At the r2SCAN + one-dimensional multiphonon theory with HSE06 coupling level, N on O's site in cubic Sc2O3 (space group Ia-3) (net spin 1 μB at charge +2 and 0 μB at charge +1) (remark: other routes probably dominate; such values missed their lab check badly, and real capture can be far faster) shows an electron capture cross-section σ_n at 300 K via direct multiphonon emission, defect charge q = +2 before capture of 2e-22 cm².
According to HSE06 + one-dimensional multiphonon theory, B on Al's site next to a vacancy of N in wurtzite AlN (space group P63mc) (net spin 1 μB at charge +2 and 0 μB at charge +1) (remark: depends on where the coupling is taken; such values missed their lab check badly, and real capture can be far faster) has a hole capture cross section by direct multiphonon emission at 300 K for the defect in charge state +1 of 6.4e-19 cm², a hole capture cross section by direct multiphonon emission at 150 K for the defect in charge state +1 of 7.4e-20 cm², a hole capture cross section by direct multiphonon emission at 450 K for the defect in charge state +1 of 1.7e-18 cm², a C_p (300 K, direct multiphonon capture, defect charge q = +1 before capture) of 5.9e-12 cm³/s and a local Arrhenius activation energy of the cross-section for capturing a hole at charge +1, near 300 K of 0.07 eV.
At the HISS + one-dimensional multiphonon theory with HSE06 coupling level, Sb on Zr's site in monoclinic ZrO2 (space group P21/c) (net spin 0 μB at charge +1 and 1 μB at charge 0) (remark: one charge is never the lowest (negative U); the carrier changes its orbital on the way; from an extrapolated curve; near or past the s-wave limit, so it only shows fast capture; such values missed their lab check badly, and real capture can be far faster) shows an electron capture cross-section σ_n at 300 K via direct multiphonon emission, defect charge q = +1 before capture of 3.9e-13 cm².
According to HSE06 + one-dimensional multiphonon theory, a complex of an Al substitutional on Si and a vacant N site in β-Si3N4 (space group #176) (on the N site with 3 Si neighbours at a mean 1.73 Å, net spin 0 μB at charge +2 and 1 μB at charge +1) (remark: one charge is never the lowest (negative U); such values missed their lab check badly, and real capture can be far faster) has a hole capture cross section by direct multiphonon emission at 300 K for the defect in charge state +1 of 2.3e-21 cm², a hole capture cross section by direct multiphonon emission at 150 K for the defect in charge state +1 of 1.4e-22 cm², a hole capture cross section by direct multiphonon emission at 450 K for the defect in charge state +1 of 8e-21 cm², a C_p (300 K, direct multiphonon capture, defect charge q = +1 before capture) of 2.6e-14 cm³/s and a local Arrhenius activation energy of the cross-section for capturing a hole at charge +1, near 300 K of 0.09 eV.
According to HISS + one-dimensional multiphonon theory with HSE06 coupling, a complex of a Ca substitutional on Ga and a Mn substitutional on Ga in GaN (net spin 3 μB at charge 0 and 4 μB at charge -1) (remark: from an extrapolated curve; other routes probably dominate; such values missed their lab check badly, and real capture can be far faster) has a hole capture cross section by direct multiphonon emission at 300 K for the defect in charge state -1 of 6.8e-16 cm².
At the HISS + one-dimensional multiphonon theory with HSE06 coupling level, a Mg substitutional on Sn in tetragonal rutile SnO2 (net spin 1 μB at charge -1 and 0 μB at charge -2) (remark: other routes probably dominate; such values missed their lab check badly, and real capture can be far faster) shows an electron capture cross-section σ_n at 300 K via direct multiphonon emission, defect charge q = -1 before capture of 3.7e-22 cm².
At the HISS + one-dimensional multiphonon theory with HSE06 coupling level, a Be substitutional on Si in zinc blende SiC (net spin 2 μB at charge 0 and 1 μB at charge -1) (remark: the spin is unsure; the carrier changes its orbital on the way; from an extrapolated curve; near or past the s-wave limit, so it only shows fast capture; such values missed their lab check badly, and real capture can be far faster) shows a hole capture cross section by direct multiphonon emission at 300 K for the defect in charge state -1 of 3.8e-13 cm².
According to HISS + one-dimensional multiphonon theory with HSE06 coupling, a complex of substitutional Ge and substitutional Zn in Si (net spin 1 μB at charge -1 and 0 μB at charge -2) (remark: such values missed their lab check badly, and real capture can be far faster) has an electron capture cross-section σ_n at 300 K via direct multiphonon emission, defect charge q = -1 before capture of 1e-18 cm².